According to r2SCAN, MnCoAl [#74] has a formation enthalpy of -0.24 eV atom⁻¹.
At the r2SCAN+rVV10 level, Sn3GeTe4 [Cm] shows a mass density of 6.34 g/cm³, a decomposition energy ΔEd (compound minus competing phases) of 18 meV/atom and a cohesive energy of 3.27 eV atom⁻¹.
At the AFQMC on cohesion (with the RPA's size correction) level, Be₂SeS [#122] shows an AFQMC atomization energy per atom of 4.32 eV atom⁻¹ and a relative correlation contribution to the cohesive energy of 28 %.
According to r2SCAN, the (11-20) surface of Y2(CN2)3 [R-3c] has a γ_surf of 0.68 J/m².
At the r2SCAN level, YPdRuO5 [C2/m] shows a net magnetic moment μ of 0.13 μB/atom.
According to r2SCAN, MnAu₆Zn [#12] has a largest local moment of 4.31 μ_B, a μ0M of 0.00 T, a Fermi-level spin polarization magnitude of 0.00 % and a FM stabilisation energy against the most favourable competing order of -12 meV per magnetic atom.
According to r2SCAN, SrVN₂ [#129] has a volume per atom of 13.8 Å3/atom.
At the r2SCAN level, CuInO [#1] shows a formation enthalpy of -0.98 eV atom⁻¹.
According to r2SCAN, NiPd₆Tl [#123] (remark: the magnetic order is undecided) has a net magnetic moment μ of 0.27 μB/atom.
At the HSE06 level, NaCaGd2Y3O5Br2Cl4 [Cm] shows a calculated band gap Eg of 0.90 eV.
According to r2SCAN+rVV10, AgInZrTe₄ [#12] has a net magnetic moment μ of 0.00 μB/atom.
At the r2SCAN level, a (112)-oriented surface of TiVCrC [#129] shows a WF of 3.86 eV.
According to r2SCAN, BaPb₂MgCd₄O₈ [#139] has a net magnetic moment μ of 0.00 μB/atom.
At the r2SCAN level, In₅C₃ [#28] shows a calculated band gap Eg of 0.00 eV.
According to r2SCAN, Zr₃MnCuAs₄ [#186] has a largest local moment of 3.66 μ_B, a μ0M of 0.00 T, a Fermi-level spin polarization magnitude of 0.00 % and a FM stabilisation energy against the most favourable competing order of -37 meV per magnetic atom.
According to r2SCAN, MoGa₂Si [#15] has a formation enthalpy of -0.18 eV atom⁻¹.
At the r2SCAN+rVV10 level, a (0001)-oriented surface of LiZn₂ScS₄ [#164] shows a γ_surf of 0.55 J/m².
According to PBEsol, a (01-11)-oriented surface of Zr₂Nb₃Fe₇ [#164] has a γ_surf of 2.79 J/m².
At the HSE06 level, PbHf₃O₈ [#111] shows a calculated band gap Eg of 3.37 eV.
At the HSE06 level, CaPtH₆ [#186] shows a calculated smallest direct gap of 5.12 eV.
According to r2SCAN+D4, AuGeSb [#198] has a net magnetic moment μ of 0.00 μB/atom.
According to r2SCAN, Ho₂Fe₂Ge₂C [#12] (remark: 4f moments left out) has a net magnetic moment μ of 0.00 μB/atom.
According to r2SCAN+U, FePtInO5 [P2/m] has a largest local moment of 3.75 μ_B, a μ0M of 0.00 T and a FM stabilisation energy against the most favourable competing order of -139 meV per magnetic atom.
At the r2SCAN+rVV10 level, NiFeAl₂S₅ [#12] (remark: the magnetic order is undecided) shows a net magnetic moment μ of 0.34 μB/atom.